Simulation summary

We ran PET-OMAD-S (machine-learned potential) on MoPd3Te2Se6 [P1] and found that its bulk modulus B is 60 GPa.
When BaRuO3 [P21/m] is calculated with HSE06, the bulk modulus B is 131 GPa.